Simulation summary

formula & symmetry & functional & bulk modulus [GPa] \\
\hline
La3CaTe4 & Cmmm & r²SCAN+rVV10 & 56 \\
Ba5Mg4Zn & P4/mmm & DFT-r2SCAN & 18 \\
Bi2ScCrO6 & P21/c & r²SCAN+U & 178 \\
Al5Au3Sr2 & Ibam & DFT-r2SCAN & 76 \\
CdSb2 & P-3m1 & r²SCAN+rVV10 & 49 \\
LaSi & Cmcm & DFT-r2SCAN & 66 \\
ScHf2ZrP4 & P2/m & DFT-r2SCAN & 136 \\
CrRhZnGa & F-43m & DFT-r2SCAN & 156 \\
Ga2Sr2Si & C2/m & DFT-r2SCAN & 44 \\
C2H4O2 & Pna21 & r²SCAN+rVV10 & 12 \\
KAuBr2Cl2 & C2/c & r²SCAN+rVV10 & 17 \\
MgAg2GeS4 & Pmn21 & DFT-r2SCAN & 58 \\
Mn5Fe3 & Cmmm & DFT-r2SCAN & 120 \\
ZnPt2Pd8 & C2/m & DFT-r2SCAN & 195 \\
SnZnMgSc & Pmmm & DFT-r2SCAN & 69 \\
Ru3NiP4 & Pm & DFT-r2SCAN & 202 \\